Calculated properties

molybdenum mononitride (MoN) (Pnma), interstitial O (O_{i}), O takes a site of N and pushes that atom out, under 1 bar each of H2O and H2, if no compound forms
functional: PBEsol on rescaled r2SCAN geometries
remark: not checked against measurements; the defect's cell may have distorted, which slightly raises its energy; the lowest interstitial has a host atom off its site, which may take a high barrier to reach; in the undisturbed crystal it would dissolve less, bind to vacancies much more strongly and perhaps move faster
log10 of the solubility in O atoms per host atom (100 °C): -51.8
log10 of the solubility in O atoms per host atom (400 °C): -29.6
log10 of the solubility in O atoms per host atom (800 °C): -19.1